When NbFeSb (F-43m) is calculated with HSEsol, the m_spin(Nb) is 0.00 μB and the m_spin(Fe) is 0.00 μB. We ran revTPSS on GaNb4S8 (F-43m) and found that its m_spin(Nb) is 0.00 μB. When cubic Laves phase Cr2Nb is calculated with revPBE+D3, the m_spin(Nb) is 0.00 μB and the m_spin(Cr) is 0.00 μB. We ran OFR2 on A15 AuNb3 and found that its m_spin(Nb) is 0.00 μB.